Simulation summary

[LC-ωPBE-D3(BJ)/SMD//B3LYP-D4] attack of two HF molecules in water that cleaves the Ti–O bond of Ti(OH)3-OTi(OH)3 (a molecular model of TiO2), 3 more waters included explicitly, 1 mol dm⁻³ etchant with its components already associated, metal first takes up the new ligand (remark: this method missed its lab check; the metal has fewer neighbors than in many solids, so may react far more easily than its film; the metal may hold too few waters; ωB97M-V's barriers on metals are below measured ones; forms with a further bridge, which can be much lower, were left out): Gibbs free energy of activation ΔG‡ at 25 °C for the greatest climb from the reactants or any previously reached minimum = 37.5 kJ mol⁻¹, log10(k_Eyring/s⁻¹) per bond at 25 °C with 1 mol/L pre-associated etchant = 6.2
[PBE0-D3(BJ)/SMD//B3LYP-D4] hydrolytic cleavage of the B–N bond of the BN cluster B(NH2)2-NHB(NH2)2 in aqueous solution, associative mechanism, in pure water, 3 extra water molecules treated explicitly (remark: this method missed its lab check): Gibbs free energy of activation ΔG‡ at 25 °C for the greatest climb from the reactants or any previously reached minimum = 90.4 kJ mol⁻¹, log10(k_Eyring/s⁻¹) per bond at 25 °C in pure water = -3.0
[ωB97M-V/SMD//B3LYP-D4] the aqueous cleavage of the Si-Br bond of Si(SiH3)3-Br (a cluster model of silicon after a halogen's etch) by HF, 4 further explicit waters, etchant at 1 mol/L, associative path (remark: this method missed its lab check; rough, as its top isn't a saddle): Gibbs free energy of activation ΔG‡ at 25 °C for the greatest climb from the reactants or any previously reached minimum = 29.7 kJ mol⁻¹, base-10 logarithm of the per-bond Eyring rate in s⁻¹ at 25 °C and an etchant concentration of 1 mol L⁻¹ = 7.6
[LC-ωPBE-D3(BJ)/SMD//B3LYP-D4] HF2⁻-mediated Si–O bond scission in the SiO2 model cluster Si(OH)2F-OSiH3 in water, 2 extra explicit H2O, [etchant] = 1 M, associative pathway (remark: this method missed its lab check; rough, as its top isn't a saddle): Gibbs free energy of activation ΔG‡ at 25 °C for the greatest climb from the reactants or any previously reached minimum = 37.4 kJ mol⁻¹, base-10 logarithm of the per-bond Eyring rate in s⁻¹ at 25 °C and an etchant concentration of 1 mol L⁻¹ = 6.2
[ωB97M-V/SMD//B3LYP-D4] the aqueous cleavage of the Si-O bond of Si(CH=CH2)(CH3)2-OSiH3 (a cluster model of a silylated oxide or low-k film) by water (helped by H3PO4), 3 further explicit waters, etchant at 1 mol/L, associative path (remark: this method missed its lab check): Gibbs free energy of activation ΔG‡ at 25 °C for the greatest climb from the reactants or any previously reached minimum = 102.3 kJ mol⁻¹, base-10 logarithm of the per-bond Eyring rate in s⁻¹ at 25 °C and an etchant concentration of 1 mol L⁻¹ = -5.1, Eyring log(k2/M⁻¹ s⁻¹) per bond at 25 °C and infinite dilution = -5.1
[ωB97M-V/C-PCM//B3LYP-D4] Si–O bond cleavage of Si(CH3)3–OSi(OH)3 by H3PO4 together with H3O⁺ in aqueous solution (cluster model of a silylated oxide or low-k dielectric film), direct mechanism with no adduct intermediate, 3 additional explicit waters, preformed etchant complex at 1 mol/L (remark: this method missed its lab check): Gibbs free energy of activation ΔG‡ at 25 °C for the greatest climb from the reactants or any previously reached minimum = 109.0 kJ mol⁻¹, log10(k_Eyring/s⁻¹) per bond at 25 °C with 1 mol/L pre-associated etchant = -6.3
[r²SCAN-D4/SMD//B3LYP-D4] Cl⁻-induced W–O bond scission in the WO3 model cluster WO2(OH)-OWO2OH in water, 3 extra explicit H2O, [etchant] = 1 M, incoming ligand coordinates to the metal first (remark: this method missed its lab check; rough, as its top isn't a saddle; the metal has fewer neighbors than in many solids, so may react far more easily than its film; the metal may hold too few waters; ωB97M-V's barriers on metals are below measured ones; forms with a further bridge, which can be much lower, were left out): Gibbs free energy of activation ΔG‡ at 25 °C for the greatest climb from the reactants or any previously reached minimum = 43.2 kJ mol⁻¹, base-10 logarithm of the per-bond Eyring rate in s⁻¹ at 25 °C and an etchant concentration of 1 mol L⁻¹ = 5.2
[PBE0-D3(BJ)/SMD//B3LYP-D4] OH⁻ attack on Ge(GeH3)(SiH3)2–H (molecular model of SiGe) in water with rupture of the Ge–H bond, microsolvated by 3 additional H2O, c(etchant) = 1 mol/L, direct path without an adduct (remark: this method missed its lab check; ωB97M-V's barriers for Ge and SiGe are far above those from measured etch rates): Gibbs free energy of activation ΔG‡ at 25 °C for the greatest climb from the reactants or any previously reached minimum = 129.1 kJ mol⁻¹, base-10 logarithm of the per-bond Eyring rate in s⁻¹ at 25 °C and an etchant concentration of 1 mol L⁻¹ = -9.8
[LC-ωPBE-D3(BJ)/SMD//B3LYP-D4] acidic H3O⁺-promoted hydrolysis of GeH(OH)2-GeH3 in water breaking the Ge-Ge bond (cluster model of Ge), microsolvated by 3 additional H2O, c(etchant) = 1 mol/L, direct path without an adduct (remark: this method missed its lab check; probably too high, as the hydronium must stay beside the bond; ωB97M-V's barriers for Ge and SiGe are far above those from measured etch rates): Gibbs free energy of activation ΔG‡ at 25 °C for the greatest climb from the reactants or any previously reached minimum = 209.5 kJ mol⁻¹, base-10 logarithm of the per-bond Eyring rate in s⁻¹ at 25 °C and an etchant concentration of 1 mol L⁻¹ = -23.9
[DLPNO-CCSD(T)/CBS//B3LYP-D4 plus ωB97M-V/SMD solvation] H2O2 oxidation of the Si-Si bond in SiH3-SiH3, a cluster model of silicon, in water, 2 extra explicit H2O, [etchant] = 1 M, multistep oxidation pathway (remark: this method missed its lab check): Gibbs free energy of activation ΔG‡ at 25 °C for the greatest climb from the reactants or any previously reached minimum = 127.6 kJ mol⁻¹, base-10 logarithm of the per-bond Eyring rate in s⁻¹ at 25 °C and an etchant concentration of 1 mol L⁻¹ = -9.6
[ωB97M-V/C-PCM//B3LYP-D4] the aqueous cleavage of the Ti-N bond of Ti(OOH)(OH)2-NHTi(OH)3 (a cluster model of titanium nitride in peroxide) by F⁻, 3 further explicit waters, etchant at 1 mol/L, a path on which the metal first binds the new group (remark: this method missed its lab check; the metal has fewer neighbors than in many solids, so may react far more easily than its film; the metal may hold too few waters; ωB97M-V's barriers on metals are below measured ones; forms with a further bridge, which can be much lower, were left out): Gibbs free energy of activation ΔG‡ at 25 °C for the greatest climb from the reactants or any previously reached minimum = 19.8 kJ mol⁻¹, base-10 logarithm of the per-bond Eyring rate in s⁻¹ at 25 °C and an etchant concentration of 1 mol L⁻¹ = 9.3
[r²SCAN-D4/SMD//B3LYP-D4] the aqueous cleavage of the Ti-N bond of Ti(OH)3-NHTi(OH)3 (a cluster model of the oxidised surface of a nitride of Ti) by H2PO4⁻, 3 further explicit waters, etchant at 1 mol/L, a path on which the metal first binds the new group (remark: this method missed its lab check; a lower path may exist; another path, with a much lower barrier, may be taken instead; the metal has fewer neighbors than in many solids, so may react far more easily than its film; the metal may hold too few waters; ωB97M-V's barriers on metals are below measured ones; forms with a further bridge, which can be much lower, were left out): Gibbs free energy of activation ΔG‡ at 25 °C for the greatest climb from the reactants or any previously reached minimum = 30.2 kJ mol⁻¹, base-10 logarithm of the per-bond Eyring rate in s⁻¹ at 25 °C and an etchant concentration of 1 mol L⁻¹ = 7.5
[r²SCAN-D4/SMD//B3LYP-D4] HBr-mediated Al–As bond scission in the AlAs model cluster AlCl2(H2O)-AsH2 in water, 1 M preassembled etchant plus 3 more explicit water molecules, initial binding of the incoming ligand at the metal, not the lowest channel identified (remark: this method missed its lab check; the metal has fewer neighbors than in many solids, so may react far more easily than its film; the metal may hold too few waters; ωB97M-V's barriers on metals are below measured ones): Gibbs free energy of activation ΔG‡ at 25 °C for the greatest climb from the reactants or any previously reached minimum = 50.3 kJ mol⁻¹
[LC-ωPBE-D3(BJ)/SMD//B3LYP-D4] the aqueous oxidation of the Si-H bond of Si(OSiH3)(SiH3)2-H (a cluster model of silicon's native oxide) by H2O2 with HCl, 3 further explicit waters, etchant at 1 mol/L, its parts already together, multistep oxidation (remark: this method missed its lab check): Gibbs free energy of activation ΔG‡ at 25 °C for the greatest climb from the reactants or any previously reached minimum = 128.0 kJ mol⁻¹, log10(k_Eyring/s⁻¹) per bond at 25 °C with 1 mol/L pre-associated etchant = -9.6
[ωB97M-V/C-PCM//B3LYP-D4] reaction in which HF2⁻, accompanied by NH4⁺, splits the Si–N bond of the silicon nitride model fragment SiH(OH)2-NHSiH3 in an aqueous medium, 3 extra explicit H2O, [preassociated etchant] = 1 M, associative alternative to the lowest-energy path found (remark: this method missed its lab check; ωB97M-V's Si-N barriers are far below those from measured etch rates): Gibbs free energy of activation ΔG‡ at 25 °C for the greatest climb from the reactants or any previously reached minimum = 61.8 kJ mol⁻¹
[PBE0-D3(BJ)/SMD//B3LYP-D4] the aqueous oxidation of the Si-Si bond of Si(OH)F-Si on an edge of a ten-atom cage cut from silicon and capped with H, as on a (100) face (a cluster model of silicon) by H2SO5, 3 further explicit waters, etchant at 1 mol/L, its parts already together, multistep oxidation (remark: this method missed its lab check; a lower path may exist): Gibbs free energy of activation ΔG‡ at 25 °C for the greatest climb from the reactants or any previously reached minimum = 65.6 kJ mol⁻¹, log10(k_Eyring/s⁻¹) per bond at 25 °C with 1 mol/L pre-associated etchant = 1.3
[LC-ωPBE-D3(BJ)/SMD//B3LYP-D4] aqueous etch step in which water breaks the Si-O bond of the Al-silicate cluster Si(OH)3-OAl(OH)2(H2O) with the aid of H3PO4, 3 extra explicit H2O, [etchant] = 1 M, associative alternative to the lowest pathway found (remark: this method missed its lab check; the metal has fewer neighbors than in many solids, so may react far more easily than its film; the metal may hold too few waters; forms with a further bridge, which can be much lower, were left out): Gibbs free energy of activation ΔG‡ at 25 °C for the greatest climb from the reactants or any previously reached minimum = 88.9 kJ mol⁻¹
[ωB97M-V/SMD//B3LYP-D4] aqueous-phase reaction of the HF2⁻ anion with the cyclic silicon nitride cluster SiF2NH(SiH2NH) that breaks the Si–N bond of SiF2-NH, 3 extra explicit H2O, [etchant] = 1 M, associative pathway (remark: this method missed its lab check; rough, as its top isn't a saddle; ωB97M-V's Si-N barriers are far below those from measured etch rates): Gibbs free energy of activation ΔG‡ at 25 °C for the greatest climb from the reactants or any previously reached minimum = 26.5 kJ mol⁻¹, base-10 logarithm of the per-bond Eyring rate in s⁻¹ at 25 °C and an etchant concentration of 1 mol L⁻¹ = 8.2
[PBE0-D3(BJ)/SMD//B3LYP-D4] H3PO4-mediated Si–O bond scission in the SiO2 model cluster Si(OSiH3)2(OCH3)-OSiH3 in water, associative pathway, second alternative to the lowest one located, 3 additional explicit waters, etchant concentration 1 mol/L (remark: this method missed its lab check): Gibbs free energy of activation ΔG‡ at 25 °C for the greatest climb from the reactants or any previously reached minimum = 70.6 kJ mol⁻¹
[LC-ωPBE-D3(BJ)/SMD//B3LYP-D4] H2O2/HF oxidation of the Ge-H bond in the SiGe cluster model Ge(SiH3)3-H, in water, extra explicit H2O: 3, etchant: 1 M and preassociated, oxidation: single-step (remark: this method missed its lab check; B3LYP-D4 and ωB97M-V disagree, so the saddle may be misplaced; ωB97M-V's barriers for Ge and SiGe are far above those from measured etch rates): Gibbs free energy of activation ΔG‡ at 25 °C for the greatest climb from the reactants or any previously reached minimum = 165.0 kJ mol⁻¹, log10(k_Eyring/s⁻¹) per bond at 25 °C with 1 mol/L pre-associated etchant = -16.1
[r²SCAN-D4/SMD//B3LYP-D4] aqueous oxidation of the Si-P bond of SiH2(OH)-PH2 (a cluster model of phosphorus-doped silicon) by peracetic acid, 3 further explicit waters, etchant at 1 mol/L, a second alternative to the lowest path found, multistep oxidation (remark: this method missed its lab check): Gibbs free energy of activation ΔG‡ at 25 °C for the greatest climb from the reactants or any previously reached minimum = 66.2 kJ mol⁻¹
[PBE0-D3(BJ)/SMD//B3LYP-D4] breaking of the Si-N bond by OH⁻(aq) in SiN_x modeled as the cluster Si(OH)3-NHSiH3, etchant 1 mol dm⁻³, 1 additional explicit solvent water, associative mechanism (remark: this method missed its lab check; with so few waters the barrier may be far off; ωB97M-V's Si-N barriers are far below those from measured etch rates): Gibbs free energy of activation ΔG‡ at 25 °C for the greatest climb from the reactants or any previously reached minimum = 54.6 kJ mol⁻¹, base-10 logarithm of the per-bond Eyring rate in s⁻¹ at 25 °C and an etchant concentration of 1 mol L⁻¹ = 3.2
[ωB97M-V/SMD//B3LYP-D4] breaking of the Si-N bond by HF2⁻(aq) in SiN_x modeled as the cluster SiF3-NHSiF3, 3 extra explicit H2O, [etchant] = 1 M, associative alternative to the lowest pathway found (remark: this method missed its lab check; ωB97M-V's Si-N barriers are far below those from measured etch rates): Gibbs free energy of activation ΔG‡ at 25 °C for the greatest climb from the reactants or any previously reached minimum = 35.6 kJ mol⁻¹
[PBE0-D3(BJ)/SMD//B3LYP-D4] the aqueous cleavage of the In-N bond of In(NH2)2(NH3)-NHIn(NH2)2(NH3) (a cluster model of InN) by HF, 3 further explicit waters, etchant at 1 mol/L, a path on which the metal first binds the new group (remark: this method missed its lab check; the metal has fewer neighbors than in many solids, so may react far more easily than its film; the metal may hold too few waters; ωB97M-V's barriers on metals are below measured ones; forms with a further bridge, which can be much lower, were left out): Gibbs free energy of activation ΔG‡ at 25 °C for the greatest climb from the reactants or any previously reached minimum = 52.7 kJ mol⁻¹, base-10 logarithm of the per-bond Eyring rate in s⁻¹ at 25 °C and an etchant concentration of 1 mol L⁻¹ = 3.6
[ωB97M-V/SMD//B3LYP-D4] the aqueous cleavage of the Si-N bond of Si(NH2)(OH)2-NHSiH3 (a cluster model of silicon nitride) by HF2⁻ with NH4⁺, 3 further explicit waters, etchant at 1 mol/L, its parts already together, associative path (remark: this method missed its lab check; probably overstates the barrier, as another protonated group would leave first; ωB97M-V's Si-N barriers are far below those from measured etch rates): Gibbs free energy of activation ΔG‡ at 25 °C for the greatest climb from the reactants or any previously reached minimum = 52.4 kJ mol⁻¹, log10(k_Eyring/s⁻¹) per bond at 25 °C with 1 mol/L pre-associated etchant = 3.6
[PBE0-D3(BJ)/SMD//B3LYP-D4] aqueous OH⁻ attack on the Si-H bond in SiH2(CH3)-H as a cluster model of hydrogen-rich SiC or SiCO, 3 extra explicit H2O, [etchant] = 1 M, associative pathway (remark: this method missed its lab check): Gibbs free energy of activation ΔG‡ at 25 °C for the greatest climb from the reactants or any previously reached minimum = 66.1 kJ mol⁻¹, base-10 logarithm of the per-bond Eyring rate in s⁻¹ at 25 °C and an etchant concentration of 1 mol L⁻¹ = 1.2
[ωB97M-V/SMD//B3LYP-D4] Si(NH2)3-N(SiH3)2 + H2O reaction in aqueous solution (H2PO4⁻-assisted Si–N cleavage, silicon nitride cluster model), 3 extra explicit H2O, [etchant] = 1 M, associative pathway (remark: this method missed its lab check; another of the molecules may react from a side branch more easily; a lower path may exist; ωB97M-V's Si-N barriers are far below those from measured etch rates): Gibbs free energy of activation ΔG‡ at 25 °C for the greatest climb from the reactants or any previously reached minimum = 50.8 kJ mol⁻¹, base-10 logarithm of the per-bond Eyring rate in s⁻¹ at 25 °C and an etchant concentration of 1 mol L⁻¹ = 3.9
[ωB97M-V/SMD//B3LYP-D4] the aqueous cleavage of the Si-Si bond of Si(SiH3)2F-SiH3 (a cluster model of silicon) by water (helped by H3PO4), 3 further explicit waters, etchant at 1 mol/L, associative path (remark: this method missed its lab check): Gibbs free energy of activation ΔG‡ at 25 °C for the greatest climb from the reactants or any previously reached minimum = 112.3 kJ mol⁻¹, base-10 logarithm of the per-bond Eyring rate in s⁻¹ at 25 °C and an etchant concentration of 1 mol L⁻¹ = -6.9, Eyring log(k2/M⁻¹ s⁻¹) per bond at 25 °C and infinite dilution = -6.9
[ωB97M-V/SMD//B3LYP-D4] Ge-H bond cleavage of cluster Ge(SiH3)3-H (SiGe model) by OH⁻(aq) with N(CH3)4⁺(aq), second alternative pathway (not the lowest found), associative, +3 explicit H2O, 1 M etchant preassociated (remark: this method missed its lab check; ωB97M-V's barriers for Ge and SiGe are far above those from measured etch rates): Gibbs free energy of activation ΔG‡ at 25 °C for the greatest climb from the reactants or any previously reached minimum = 124.0 kJ mol⁻¹
[r²SCAN-D4/SMD//B3LYP-D4] wet-etch step in which aqueous F⁻ breaks the Si-H bond on silicon (modeled as the cluster Si(SiH3)3-H), 2 extra explicit H2O, [etchant] = 1 M, associative pathway (remark: this method missed its lab check): Gibbs free energy of activation ΔG‡ at 25 °C for the greatest climb from the reactants or any previously reached minimum = 92.0 kJ mol⁻¹, base-10 logarithm of the per-bond Eyring rate in s⁻¹ at 25 °C and an etchant concentration of 1 mol L⁻¹ = -3.3
[ωB97M-V/C-PCM//B3LYP-D4] aqueous-phase Si–N bond cleavage of Si(OSiH3)(NH2)2–NHSiH3 (silicon oxynitride cluster) by HF alongside H3PO4, 3 extra explicit H2O, [preassociated etchant] = 1 M, associative alternative to the lowest-energy path found (remark: this method missed its lab check; ωB97M-V's Si-N barriers are far below those from measured etch rates): Gibbs free energy of activation ΔG‡ at 25 °C for the greatest climb from the reactants or any previously reached minimum = 53.8 kJ mol⁻¹
[PBE0-D3(BJ)/SMD//B3LYP-D4] the aqueous cleavage of the Si-O bond of Si(OSiH3)(OH)2-OH (a cluster model of SiO2) by H3PO4 with H3O⁺, 3 further explicit waters, etchant at 1 mol/L, its parts already together, an alternative to the lowest path found, associative path (remark: this method missed its lab check): Gibbs free energy of activation ΔG‡ at 25 °C for the greatest climb from the reactants or any previously reached minimum = 67.8 kJ mol⁻¹